First-principles data

[r²SCAN+rVV10] TiN(111), with a full layer of O in the places of the next N, and H on one O in three, MoCl5 adsorbed on a full inhibitor layer of trimethoxy(propyl)silane (bound by Si(nPr)(OMe)3 + H* → SiC5H13O2* + CH4O; 1.8 per nm²), 1.62 nm² cell (remark: the adsorbed precursor is ionized, so this holds only at about one per cell): d(Cl_mol···H_inh), shortest = 2.57 Å, vertical position of the precursor's Mo atom relative to the topmost non-hydrogen atom of the unperturbed layer, positive above = -0.6 Å, Bader net charge of the adsorbate = -0.85 e